The (010) surface of CaMnF6 (C2/m) (8.6 Å film) was studied in SevenNet-l3i5 (machine-learned potential), where its surface energy equals 0.6 J m-2.